Computed values

With r²SCAN, we obtain for In on Ga's site in zinc-blende GaP [F-43m] (neutral) an interatomic separation r(In-P) for the 4 P atoms closest to In of 2.50 Å and an In–P stretching force constant for the 4 nearest P neighbors of 6.9 eV/Å².